Computed values

Formula; Symmetry; System; Method; Result
LiO6RbTa2; Fm-3m; at 10 gigapascals; AM05; electron band mass 0.37 m0
GeO4Si; Immm; -; SevenNet-0+D3(BJ) (machine-learned potential); total-energy difference E − E(ordered P-421m) 3.539 meV/atom